DFT results

When interstitial oxygen near the interface between amorphous Al2O3 and bixbyite In2O3(001) (2.7 Å into the amorphous Al2O3 from interface 2, bonded to 1 Al + 1 In + 1 O at charge +2, bonded to 2 Al + 2 In at charge -2) is calculated with HISS (remark: one site in one model; a metastable level in HSE06; not converged with the cell's size; its depth differs with its charge; the same calculation in HSE06 missed its lab check), the +2/+1 transition level above the VBM of bixbyite In2O3 is 1.96 eV.